First-principles data

crystal & symmetry & system & method & remark & result \\
\hline
bare (100) face of TiN & - & C atom (in C3H9Si; bonded to 3 H and Si; one of 2 alike) of reacted SiMe3Cl (split into C3H9Si (on N and Ti) and Cl (on Ti)), coverage 0.86 per nm² & RPBE ΔSCF on r2SCAN+rVV10 geometries & its lab check passed, but had no case like this; other products may be lower & C 1s binding energy (referenced to the Fermi level, calibrated to one measured line) 285.14 eV \\
wurtzite ZnO & P63mc & S on O's site next to a vacancy of Zn, charge 0, atom: Zn with 3 O at 1.97 to 1.98 Å and 1 S at 2.36 Å, 2.0 Å from the defect & HSE06 ΔSCF on r2SCAN geometries & such values missed their lab check, which had only other elements & Zn 2p core-level shift (CLS) referenced to the ideal bulk crystal 0.31 eV \\
amorphous Al₂O₃ surface with an OH density of 7.2 nm⁻² & - & WCl5 adsorbed on a full inhibitor layer of (dimethylamino)trimethylsilane (bound by SiMe3(NMe2) + H* → SiC3H9* + C2H7N; 2.7 per nm²), 1.11 nm² cell, gas at 10 Pa & transition-state theory on r2SCAN+rVV10 & not checked against measurements; one patch of a glass that a learned potential made; the slab has a lower form; with estimated vibrations & log10 of the equilibrium fractional coverage by the intact molecule at 400 °C, ignoring reactions -8.6 \\
bare (110) face of RuAl & - & C atom (in C6H18N3Si; bonded to 3 H and N; one of 6 alike) of reacted SiH(NMe2)3 (split into C6H18N3Si (on Ru) and H (on Ru)), coverage 1.00 per nm² & RPBE ΔSCF on r2SCAN+rVV10 geometries & not checked against measurements; other products may be lower; the hole is probably overscreened in this small cell; a charge-transfer final state, so the main line may lie higher & C 1s core-electron binding energy shift (ΔCEBE) from C attached to 3 H and one N in gaseous (Me2N)3SiH, with the substrate's pre-adsorption work function φ added -0.55 eV \\
β-Si₃N₄ & - & gadolinium atom occupying a silicon lattice site & r2SCAN with HSE06 band edges & a further charge may be stable; this method missed its lab check & highest stable charge state 0.00 e; q_min (lowest stable charge state) -1 e \\
clean W(110) surface & - & surface W atom (bonded to 10 W, and to C of the adsorbate; level with the adsorbate-free surface's top heavy atom) beside reacted SiMe3(NHSiMe3) (split into C5H16NSi2 (on W) and CH3 (on W)), coverage 0.88 per nm² & r2SCAN on r2SCAN+rVV10 geometries & other products may be lower & Q_Bader of W (ground state) 0.20 e; Bader atomic charge q(W) in the core-hole final state, hole charge counted -0.39 e \\
vacant Zr site in amorphous Ni₅₀Zr₅₀ & - & mean over sites & PBEsol on r2SCAN geometries & not checked against measurements; a learned potential made the glass; only 2 sites gave a value; sites were chosen for an easy hop of the host's atom & E_m (adjacent Zr atom into the vacancy) 0.17 eV \\
gaseous Mo(NtBu)2(OH)2 & - & - & PBE0-D3(BJ) & - & μ 2.21 D; HOMO eigenvalue -6.81 eV; calculated E_LUMO − E_HOMO 5.97 eV; ZPE 736.4 kJ mol⁻¹; S⦵(298 K) 558 J/(mol K); harmonic vibrational frequency of the most intense IR band 670 1/cm \\
Si & - & tantalum interstitial, charge +1, spin 1, about C3v symmetry, nucleus: Ta with 10 Si at 2.44 to 2.81 Å, part of the defect and with the most spin & PBEsol on HSE06 geometries & transition-metal guests' couplings missed their lab check; the ground state is unsure; sensitive to the k-mesh; the orbital term is left out, and may be large; the isotropic part lacks core polarization & A_dip(¹⁸¹Ta) (A∥ = A_iso + 2A_dip) -7.01 MHz \\
aqueous conversion of [Fe(C6H4O2)(H2O)4] (octahedral, quintet, ligand bound by 2 phenolic O) to [Fe(C6H5O2)(OH)(H2O)2] (trigonal bipyramidal, quintet, ligand bound by 1 phenolic O and 1 phenolic OH, protonated at coordinated phenolic O) & - & balanced by liquid water; ligand, in any protonation state: catecholate & ωB97M-V/SMD//B3LYP-D4 with no outer waters & not checked against measurements & Gibbs energy change under standard-state conditions at 25 °C 5.4 kJ mol⁻¹ \\
reaction AgCl(g) → Ag(g) + Cl(g) & - & - & r2SCAN-D4//ωB97X-D3(BJ) & not checked against measurements & D_0 3.18 eV \\
third transition state in the aqueous cleavage of the Si-H bond of Si(OH)2F-H by OH⁻ & - & 3 further explicit waters, etchant at 1 mol/L, associative path; at this point: H transfer & B3LYP-D4/C-PCM & - & Si-H bond distance (bond to the leaving group) 3.386 Å; imaginary-mode frequency ν_i (magnitude) 922 1/cm \\